Formula & Space group & Functional & Mass-specific heat capacity at 300 K [J/g·K] \\
\hline
trigonal Ag2GaAlO4 & P-3m1 & r2SCAN & 0.411 \\